Calculated properties

When antipolar orthorhombic (Pbca) HfO2 co-doped with 6.25 cat.% Ca and 12.5 cat.% Nb (stress-free, one quasi-random Hf26Nb4Ca2O64 cell) is calculated with r2SCAN+rVV10 (remark: not checked against measurements), the theoretical band gap (counting any defect levels) is 2.98 eV.
When the point defect Ti_C in cubic diamond (carbon) (charge -1, 1 unpaired electron, no free-carrier scattering, 1e20 defects/cm³) is calculated with r2SCAN + T-matrix and Boltzmann transport (remark: this method missed its lab check on dopants that give free carriers; leaves out scattering by the defect's spin or reorientation; rough, as its electronic state depends on the k-points), the reduction of the lattice thermal conductivity at 300 K is 80 % and the added thermal resistivity at 300 K is 1.7 m K/kW.
When the point defect Ni_Si in sinoite (disilicon dinitride oxide) (charge -2, spin 1, about C1 symmetry, nucleus: Si with 1 O at 1.64 Å and 3 N at 1.65 to 1.76 Å, 3.16 Å from the atom with the most spin) is calculated with DD-PBE0 on HSE06 geometries (remark: the isotropic part lacks core polarization), the isotropic ²⁹Si hyperfine coupling a is 2.15 MHz and the axial ²⁹Si hyperfine coupling b (A∥ = a + 2b) is 0.34 MHz.
When the second intermediate in the aqueous cleavage of the B-O bond of BF2-OSi(OH)3 (a cluster model of borosilicate glass) by HF with H3PO4 (3 further explicit waters, etchant at 1 mol/L, its parts already together, associative path; at this point: adduct) is calculated with B3LYP-D4/C-PCM, the B-O distance (bond to the leaving group) is 1.510 Å.
When a single Si adatom on Al(111) is calculated with transition-state theory on PBEsol (remark: the same calculation in r2SCAN+rVV10 missed its lab check on barriers; the prefactor is assumed, and may be tenfold off; only a scale, as the barrier is under 3 kT), the rate per path of hopping in the easiest direction (25 °C) is 1.6e+12 s⁻¹, the rate per path of hopping in the easiest direction (100 °C) is 2.6e+12 s⁻¹, the rate per path of hopping in the easiest direction (250 °C) is 5e+12 s⁻¹ and the rate per path of hopping in the easiest direction (400 °C) is 7.7e+12 s⁻¹.
When the reaction Sc(acac)3(g) + SiH2Cl2(g) → ScSi(s) + 9/4 CH3C(O)CHCCH2(g) + 15/4 CO(g) + 15/4 H2(g) + 2 HCl(g) (acac: acetylacetonate) is calculated with rev-vdW-DF2 (remark: this method missed its lab check, putting depositions too far uphill), the electronic reaction energy is 16.26 eV, the reaction free energy with each gas at 1 bar (200 °C) is 7.99 eV, the reaction free energy with each gas at 1 bar (300 °C) is 6.53 eV and the reaction free energy with each gas at 1 bar (400 °C) is 5.07 eV.
We ran RPBE//r2SCAN+rVV10 on the etch step (*Ge)2(*GeH)Ge(OH) + HBr(g) → (*Ge)2GeBr(OH) + *GeH2 (HBr breaking the Ge-Ge dimer bond) on slab of Ge(100)-(2×1) with one OH and one H bonded to every dimer, OH lining one side of the row and H the other (at the Ge that starts bonded to O at 1.80, Ge at 2.44, Ge at 2.45 and Ge at 2.51 Å, whose 2.51 Å bond breaks, 1.28 nm² cell) (remark: r2SCAN+rVV10 missed its lab check on barriers; a higher saddle may lie on the way) and found that its transition-state energy (relative to the separated reactants) is 1.17 eV and its reverse barrier is 1.35 eV.
We ran rev-vdW-DF2 on a bilayer of GaSe-type Ga2SSe (S-Ga-Ga-Se from the bottom) on PtSe2 in AbC AccA stacking (sites lettered from the bottom, anions in capitals, strained to a common lattice) (remark: not checked against measurements) and found that its electrostatic potential step (vacuum above minus below) is 407.4 mV, its interlayer shear mode of rigid layers is 15.2 cm-1 and its interlayer breathing mode of rigid layers is 24.8 cm-1.
We ran PBEsol ΔSCF on r2SCAN+rVV10 geometries on an F atom (bonded to Ti of the surface) of reacted hexafluorobutadiene (split into C4F5 (on Ti) and F (on Ti)) on bare TiN(100) (coverage 0.86 per nm²) (remark: not checked against measurements; other products may be lower) and found that its core-level F 1s binding-energy shift (relative to F bonded to C in gaseous C4F6, F-C 1.35 Å, after adding the adsorbate-free surface's work function) is -6.92 eV.
When N on O's site next to a vacancy of In in bixbyite In2O3 (space group Ia-3) (charge 0, spin 1, on the In site with 6 O at a mean 2.19 Å, about C1 symmetry, nucleus: In with 5 O at 2.13 to 2.17 Å and 1 N at 2.50 Å, 2.5 Å from the atom with the most spin) is calculated with HSE06, the quadrupole coupling eQVzz/h of ¹¹⁵In is 199 MHz, the field-gradient asymmetry η is 0.38, the net spin on the atom (in its Voronoi cell) is 0.031 electrons, the net s spin on the atom (in its PAW sphere) is 0.006 electrons, the net p spin on the atom (in its PAW sphere) is 0.012 electrons and the net d spin on the atom (in its PAW sphere) is 0.009 electrons.
We ran DD-PBE0 on HSE06 geometries on the point defect Pd_Ga in zincblende gallium arsenide (space group F-43m) (charge -1, spin 1, about C3v symmetry, nucleus: As with 4 Ga at 2.44 to 2.45 Å, 6.25 Å from the atom with the most spin, mean of 3 alike) (remark: the ground state is unsure; sensitive to the k-mesh; the isotropic part lacks core polarization) and found that its isotropic ⁷⁵As hyperfine coupling a is 8.94 MHz and its axial ⁷⁵As hyperfine coupling b (A∥ = a + 2b) is 2.73 MHz.
We ran ωB97M-V/SMD//B3LYP-D4 on acid attack by aqueous H3O⁺ on the silicon nitride model cluster Si(NH2)2(OH)-NHSiH3 with hydrolysis of its Si–N bond (2 further explicit waters, etchant at 1 mol/L, associative path) (remark: this method missed its lab check) and found that its Gibbs energy of the reactant complex relative to the separated reactants (25 °C) is -28.0 kJ/mol, its Gibbs energy of the first transition state relative to the separated reactants (Si-O forms, 25 °C) is -11.6 kJ/mol, its Gibbs energy of the first intermediate relative to the separated reactants (adduct, 25 °C) is -21.8 kJ/mol, its Gibbs energy of the second transition state relative to the separated reactants (3 H transfers, 25 °C) is -9.3 kJ/mol, its Gibbs energy of the second intermediate relative to the separated reactants (adduct, 25 °C) is -76.6 kJ/mol and its Gibbs energy of the third intermediate relative to the separated reactants (adduct, 25 °C) is -41.5 kJ/mol.
We ran PBEsol ΔSCF on r2SCAN+rVV10 geometries on an F atom (in F5W; bonded to W; F-W 1.88 Å) of the adsorbed product of the step WF6 → WF5* + F* on pristine InP(110) (coverage 0.68 per nm²) (remark: its lab check passed, but had no case like this; the product may have lower forms; less sure, as electrons probably drifted into a level that the hole pulls down) and found that its core-level F 1s binding energy (from the vacuum level of the adsorbate-free surface, calibrated to one measured line) is 689.21 eV.
When the reaction SiH2I2* → SiH2I* + I* on Si-terminated MnP-type RhSi(011) (axes b < a < c) precovered with 4.4 CH2CHCH2 per nm² (1.58 nm² cell) is calculated with RPBE//rev-vdW-DF2 (remark: the layer rearranges into a higher form than its reference, and a lower one may exist; a lower path may have been missed; the saddle is mainly another motion than the bond's breaking; the reactant is unbound in this method, so this means little), the activation barrier from the adsorbed reactant is 3.53 eV.
When the point defect Ge_Si in niobium disilicide (space group P6_222) (rich limits set by the pure elements or spontaneous vacancies, ignoring other compounds) is calculated with RPBE on r2SCAN geometries (remark: not checked against measurements), the solution energy (Nb-rich, Ge from bulk Ge) is -0.35 eV and the solution energy (Si-rich, Ge from bulk Ge) is 0.44 eV.
When rock salt Zn0.67Mg0.33O with S on 8.33% of the anion sites (stress-free, one quasi-random Zn32Mg16O44S4 cell) is calculated with HSE06 on r2SCAN+rVV10 geometries (remark: not checked against measurements), the highest filled level relative to the wurtzite phase's (aligned at the anions) is 0.66 eV and the lowest empty level relative to the wurtzite phase's (aligned at the anions) is 0.49 eV.